Task: estimate the PBE result for VNbTa2O10 (space group No. 6).
Answer: enthalpy of mixing ΔH_mix from the P2/m end members TaNbO5 and TaVO5 1.874 meV atom⁻¹